Calculated properties

Calculations on Sb_N in β-trisilicon tetranitride (-1 charge state, spin-1/2, at the N site with 3 Si neighbors at an average distance of 1.74 Å, near-Cs symmetry) with DD-PBE0 on HSE06 geometries (remark: this charge is never the stable one) yield a net spin on all the N atoms of 0.37 electrons, a net spin on all the Sb atoms of 0.01 electrons and a net spin on all the Si atoms of 0.62 electrons.